Simulation summary

| compound | case | method | remark | result |
|---|---|---|---|---|
| SiHF₂* on Si-terminated TiSi₂(021) (C49 phase, cell with a < c < b) | - | rev-vdW-DF2 | - | minimum Si(ads)-Si(surf) bond distance 2.29 Å; shortest Si–Ti bond length between adsorbate and surface 2.84 Å; shortest H–Ti bond length between adsorbate and surface 1.94 Å; d_F–Si of the adsorbed species 1.60 Å; d_Si–H of the adsorbed species 1.56 Å |
| SiH₃ adsorbed on (112)-oriented, Si-terminated tetragonal MoSi₂ after prior adsorption of 14.5 F atoms/nm² | 1.24 nm² cell | rev-vdW-DF2 | the surface itself rearranges; the layer rearranges into a higher form than its reference, and a lower one may exist; an adsorbed state may be short-lived; the layer has a lower arrangement that the search missed; may include a further rebuilding of the surface | minimum Si(ads)-Si(surf) bond distance 2.39 Å; d_Si–H of the adsorbed species 1.49 Å |
| SiCl₂/NiSi(111) adsorption system (Ni/Si-terminated, precovered with 13.0 Si atoms nm⁻²) | 1.16 nm² cell | rev-vdW-DF2 | - | minimum Si(ads)-Si(surf) bond distance 2.40 Å; d_Cl–Si of the adsorbed species 2.09 Å |